MgZn₂O₃ in #156, N_O (next to 3 Mg and 1 Zn), site fraction 1/12 | SevenNet-l3i5 (machine-learned potential) | substitutional energy: 5.24 eV
SnSi₄Ge₅ in #8, As_Ge (next to 4 Si), site fraction 1/15 | PET-MAD-S 1.6 (machine-learned potential) | substitutional energy: 0.31 eV
CsRbAgSbCl₆ in #216, Zn_Sb, site fraction 1/4 | vdW-DF-C09 (remark: doubtful) | substitutional energy: -0.96 eV
BiSbSe2Br2 in P21/m, S substituting for Se (next to 3 Sb), 1 in 8 | r2SCAN+D3(BJ) (remark: doubtful: it includes the strain energy of another functional's geometry) | substitutional energy: -0.13 eV